Calculated properties

crystal	space group	case	functional	bond length d of the most stretched W–W pair at a tensile strain of 0% [Å]	bond length d of the most stretched W–W pair at a tensile strain of 1% [Å]	bond length d of the most stretched W–W pair at a tensile strain of 2.5% [Å]	bond length d of the most stretched W–W pair at a tensile strain of 5% [Å]	bond length d of the most stretched W–W pair at a tensile strain of 7.5% [Å]	bond length d of the most stretched W–W pair at a tensile strain of 10% [Å]
W	Im$\bar{3}$m	ordered alloy with P on 1 of 16 W sites, neutral W15P cell of symmetry Pm-3m, in tension along [100], other stresses relaxed	r2SCAN meta-GGA	3.165	3.195	3.241	3.318	3.395	3.470